cubic Ba$_{2}$FeScO$_{6}$ (Fm$\bar{3}$m, #225)
functional: r2SCAN+U
net magnetic moment: 0.00 μB per atom

tetragonal VPd$_{6}$Hg (P4/mmm, #123)
functional: r²SCAN
net magnetic moment: 0.00 μB per atom

hexagonal Rb$_{2}$PuSi$_{3}$O$_{9}$ (P6$_{3}$/m, #176)
functional: r²SCAN
net magnetic moment: 0.27 μB per atom

cubic ZrCoRhZn (F$\bar{4}$3m, #216)
functional: r²SCAN
net magnetic moment: 0.00 μB per atom

triclinic Cu$_{4}$NiSi$_{2}$S$_{7}$ (P1, #1)
functional: r²SCAN
net magnetic moment: 0.00 μB per atom

tetragonal AlVAsO$_{6}$ (P4$_{2}$nm, #102)
functional: r2SCAN+U
net magnetic moment: 0.00 μB per atom

TlMnMoO6 (P312)
functional: r2SCAN+U
net magnetic moment: 0.36 μB per atom

MnFeS3 (P21/m)
functional: r²SCAN
net magnetic moment: 0.00 μB per atom

orthorhombic Ce$_{2}$Np$_{2}$S$_{7}$ (Imm2, #44)
functional: r²SCAN
net magnetic moment: 0.73 μB per atom

tetragonal MnRu$_{4}$Ga$_{3}$ (I4/mmm, #139)
functional: r²SCAN
net magnetic moment: 0.00 μB per atom

Ra2SrIrO6 (Fm-3m)
functional: r²SCAN
net magnetic moment: 0.00 μB per atom

VIr (Cmmm)
functional: r²SCAN
net magnetic moment: 0.00 μB per atom